DFT results

Pt5InGe (P4/mmm) by TM → formation energy -0.42 eV/atom